Computed values

crystal, symmetry, system, method, remark, result
ZnCo2O4, Fd-3m, interstitial O, r2SCAN meta-GGA, -, E_b of one added O atom -2.13 eV; relaxation volume Ω_rel of an interstitial oxygen atom 8.3 Å3; change in total magnetization of the cell upon insertion of one O atom 0.00 μ_B; magnitude of ΔV on incorporation of one O atom 8.29 Å3
Hf₅Al₂C₃, "R3̄m, No. 166", Oᵢ defect, r2SCAN meta-GGA, -, E_b of one added O atom 4.38 eV; relaxation volume Ω_rel of an interstitial oxygen atom 7.3 Å3; change in total magnetization of the cell upon insertion of one O atom 0.00 μ_B
D03 TaW₃, -, Oᵢ defect, r2SCAN meta-GGA, -, E_b of one added O atom 0.67 eV; relaxation volume Ω_rel of an interstitial oxygen atom 9.0 Å3; change in total magnetization of the cell upon insertion of one O atom 0.00 μ_B
Zr₂Ta₂C₃, "C2/m, No. 12", Oᵢ defect, r2SCAN meta-GGA, -, E_b of one added O atom 3.45 eV; relaxation volume Ω_rel of an interstitial oxygen atom 0.3 Å3; change in total magnetization of the cell upon insertion of one O atom 0.00 μ_B
Ni₂Pd, "I4/mmm, No. 139", Oᵢ defect, r2SCAN meta-GGA, -, E_b of one added O atom 0.54 eV; relaxation volume Ω_rel of an interstitial oxygen atom 12.0 Å3; change in total magnetization of the cell upon insertion of one O atom 0.96 μ_B
Ag₂BeSnTe₄, "I4̄2m, No. 121", Oᵢ defect, r²SCAN+rVV10, -, E_b of one added O atom 1.70 eV; relaxation volume Ω_rel of an interstitial oxygen atom 10.6 Å3; change in total magnetization of the cell upon insertion of one O atom 0.00 μ_B
Hf₂NbIn, "Cmcm, No. 63", Oᵢ defect, r2SCAN meta-GGA, -, E_b of one added O atom 5.07 eV; relaxation volume Ω_rel of an interstitial oxygen atom 3.3 Å3; change in total magnetization of the cell upon insertion of one O atom 0.00 μ_B
Cu7Ag, Fm-3m, interstitial O, r2SCAN meta-GGA, -, E_b of one added O atom 0.61 eV; relaxation volume Ω_rel of an interstitial oxygen atom 10.2 Å3; change in total magnetization of the cell upon insertion of one O atom 0.00 μ_B
CoGaSn, "F4̄3m, No. 216", Oᵢ defect, r2SCAN meta-GGA, with the framework broken, E_b of one added O atom 0.98 eV
miassite (Rh₁₇S₁₅), -, Oᵢ defect, r2SCAN meta-GGA, -, E_b of one added O atom -0.06 eV; relaxation volume Ω_rel of an interstitial oxygen atom 2.3 Å3; change in total magnetization of the cell upon insertion of one O atom 0.00 μ_B
Ru₇B₃, "P6₃mc, No. 186", Oᵢ defect, r2SCAN meta-GGA, -, E_b of one added O atom -0.73 eV; relaxation volume Ω_rel of an interstitial oxygen atom 11.0 Å3; change in total magnetization of the cell upon insertion of one O atom 0.00 μ_B
ScNbP, "Pnma, No. 62", Oᵢ defect, DFT-LDA, -, E_b of one added O atom 4.29 eV; relaxation volume Ω_rel of an interstitial oxygen atom 9.0 Å3; change in total magnetization of the cell upon insertion of one O atom 0.00 μ_B